DFT results

DFT-r2SCAN gives a neutral Ca interstitial in SrCa3Au4 (space group P4/mmm) (32-atom cell, from the pure elements) a formation energy of 2.62 eV.
DFT-PBEsol gives a neutral Cd vacancy (site 4 of 4) in Cd4SnS3Te2 (space group Cm, monoclinic) (relative to the pure elements, supercell of 30 atoms) a formation energy of 0.65 eV.
r2SCAN+rVV10 gives a neutral Al-on-Mo antisite in Mo2Zn9Al3 (space group P-3m1, trigonal) (relative to the pure elements, supercell of 42 atoms) a formation energy of 2.11 eV.
PET-MAD-S 1.6 (machine-learned potential) gives a neutral Pt-on-Te antisite (site 1 of 2) in ordered PtS0.25Se1.25Te0.5 (space group P1, triclinic) (relative to the pure elements, supercell of 24 atoms) (remark: doubtful: it includes the strain energy of another functional's geometry) a formation energy of 1.73 eV.